We ran r2SCAN meta-GGA on monoclinic BaY2Cr2O7 in C2/m, monoclinic and found that its largest spin moment on one atom is 2.790 μB.
When tetragonal Cs4CuMnF8 in I4/mcm, tetragonal is calculated with r2SCAN meta-GGA, the largest spin moment on one atom is 4.620 μB.